Simulation summary

At the transition-state theory on optB88-vdW//r2SCAN+rVV10 (no better than guessing on published processes) level, the initial uptake of HfCl4 after the inhibitor trimethoxy(propyl)silane (100 Pa; a full layer wherever it stays) on clean Cu(111) compared with amorphous Ta2O5 with an OH density of 4.7 nm⁻² (P_prec = 10 Pa) (remark: r2SCAN+rVV10 missed its lab check on sticking probabilities; first steps on ideal surfaces, not a film's selectivity; one patch of a glass that a learned potential made; the limits are for a further step that takes 1 s or no time; the slab has a lower form; this approach missed its lab check on selectivity; uptake on Ta2O5 may be too high) shows a lower bound on the orders of magnitude by which uptake is faster on Cu(111) than on Ta2O5 at 150 °C of -8.1, a lower bound on the orders of magnitude by which uptake is faster on Cu(111) than on Ta2O5 at 250 °C of -9.6, an upper bound on log10 of the uptake-rate ratio, Cu(111) to Ta2O5, at 150 °C of 0.0 and an upper bound on log10 of the uptake-rate ratio, Cu(111) to Ta2O5, at 250 °C of 0.0. According to rev-vdW-DF2, atomic nitrogen adsorbed on iridium (111) with CH preadsorbed at 5.8 per nm² (slab cell with a surface area of 1.03 nm²) (remark: this method missed its lab check on clean surfaces) has a formation energy referenced to gas-phase NH3 and H2 of 0.97 eV and a change in E_ads with respect to the pristine surface (positive = less strongly bound) of 0.47 eV. At the r2SCAN+rVV10 level, the reaction O-[C3H9Si]* + HfCp2Me2 → O-Hf(C5H5)2Me* + [C3H9Si]Me (HfCp2Me2 = bis(cyclopentadienyl)dimethylhafnium) at a full inhibitor layer of (dimethylamino)trimethylsilane (bound by SiMe3(NMe2) + H* → SiC3H9* + C2H7N; 2.5 per nm²), less one molecule per cell, on amorphous HfO2 with 6.7 OH per 100 Å² of surface (in-plane cell area 1.19 nm²) (remark: an unconfirmed saddle; one patch of a glass that a learned potential made) shows a q_Bader of the reacting O atom at the transition state of -1.53 e, a q_Bader of the reacting Si atom at the transition state of 2.94 e, a q_Bader of the reacting Hf atom at the transition state of 2.24 e and a q_Bader of the reacting C atom at the transition state of -0.54 e. According to DFT-r2SCAN, Si in place of Al at the Σ = 9 (221) symmetric tilt grain boundary (tilt axis [1-10]) in CsCl-type NiAl (solute concentration at the boundary of 1 atom/0.74 nm²) (remark: not checked against measurements) has a solute segregation energy to the energetically preferred site from a substitutional site in bulk NiAl (negative if bound) of -0.42 eV. According to DFT-r2SCAN, Sb at the La position (Sb_La) in hexagonal La2O3 (P-3m1) (ground-state structure at each charge state q) (remark: not checked against measurements) has a relaxation volume ΔV_rel of the -2 charge state, Fermi energy at the valence band edge of 17.7 Å^3, a relaxation volume in charge state -2 with the Fermi level at the conduction band minimum of 17.2 Å^3, a biaxial strain coefficient of the formation energy ((001) plane, tensile strain positive) in charge state -2, Fermi energy at the valence-band maximum of -280 meV/%, a minimum ∂E_form/∂ε over orientations, uniaxial tension along [100] with lateral relaxation, charge state -2, Fermi level at Ev of -104 meV/% and a strain coefficient of the formation energy (tension positive) for uniaxial loading along [100] with free lateral relaxation, most positive over orientations, charge -2, Fermi level at EV of -22 meV/%. At the PBEsol on HSE06 geometries level, a vacancy of N in β-Si3N4 (P63/m) (charge +2, spin 1/2, on the N site with 3 Si at a mean 1.73 Å, about Cs symmetry, nucleus: Si with 4 N at 1.72 to 1.76 Å, 2.96 Å from the atom with the most spin, mean of 4 alike) (remark: this charge is never the stable one) shows a N↑ − N↓ in the atom's Voronoi cell of 0.003 electrons. According to PBE0-D3(BJ)//ωB97X-D3(BJ), the gas-phase dissociative ionization e⁻ + ScCl2I → ScClI + Cl⁺ + 2 e⁻ (remark: not checked against measurements) has a thermochemical threshold Eth(0 K) of 18.08 eV. According to DFT-r2SCAN, a Ga atom (neighbours O at 1.85, 1.87 and 1.92 Å; nearest metal Zn at 3.12 Å; 1.91 Å from the defect) with the most spin in its sphere at an O vacancy holding one H (charge 0; as H on metal; the missing O was bonded to 2 Ga and 1 Zn; nearest metals Zn at 1.8 Å, Ga at 1.9 Å, Ga at 1.9 Å, Zn at 3.2 Å and In at 3.3 Å) in InGaZnO4 (amorphous) (remark: a learned potential made the glass; it may ionize in a larger cell; this form is never the stable one in HSE06) has a local s spin magnetization inside the PAW sphere of 0.162 electrons, a np↑ − np↓ within the atomic PAW sphere of 0.122 electrons and a local d spin magnetization in the PAW sphere of 0.001 electrons.